DFT results

compound & space group & system & theory & result \\
\hline
alpha-silver gallium oxide & - & temperature: 300, doping: 20 & r2SCAN with spin-orbit coupling & conductivity mass with 10²⁰ electrons per cm³ at 300 K 0.40 mₑ; peak power factor with electrons at 300 K for 10 fs 2.6 μW/(cm K²); peak power factor with electrons at 300 K for 10 fs along the best axis 3.9 μW/(cm K²); conductivity mass with 10²⁰ holes per cm³ at 300 K 1.02 mₑ; peak power factor with holes at 300 K for 10 fs 44.6 μW/(cm K²); peak power factor with holes at 300 K for 10 fs along the best axis 47.8 μW/(cm K²) \\
Na2PdH6 & Fm-3m & temperature: 300, doping: 20 & r²SCAN & conductivity mass with 10²⁰ electrons per cm³ at 300 K 0.45 mₑ; complexity factor with 10²⁰ electrons per cm³ at 300 K 2.9; peak power factor with electrons at 300 K for 10 fs along the best axis 8.3 μW/(cm K²); conductivity mass with 10²⁰ holes per cm³ at 300 K 1.35 mₑ; complexity factor with 10²⁰ holes per cm³ at 300 K 15.0; peak power factor with holes at 300 K for 10 fs along the best axis 60.2 μW/(cm K²) \\
SrH2 (strontium hydride) & P4/nmm & temperature: 300, doping: 20 & r²SCAN & conductivity mass with 10²⁰ electrons per cm³ at 300 K 0.52 mₑ; complexity factor with 10²⁰ electrons per cm³ at 300 K 3.8; peak power factor with electrons at 300 K for 10 fs along the best axis 12.2 μW/(cm K²); conductivity mass with 10²⁰ holes per cm³ at 300 K 1.39 mₑ; complexity factor with 10²⁰ holes per cm³ at 300 K 1.1; peak power factor with holes at 300 K for 10 fs along the best axis 10.8 μW/(cm K²) \\
Li4CeSn2 & R-3m & temperature: 300, doping: 20 & DFT-LDA & conductivity mass with 10²⁰ electrons per cm³ at 300 K 23.54 mₑ; complexity factor with 10²⁰ electrons per cm³ at 300 K 0.3; peak power factor with electrons at 300 K for 10 fs along the best axis 2.5 μW/(cm K²); conductivity mass with 10²⁰ holes per cm³ at 300 K 1.47 mₑ; complexity factor with 10²⁰ holes per cm³ at 300 K 5.1; peak power factor with holes at 300 K for 10 fs along the best axis 31.0 μW/(cm K²) \\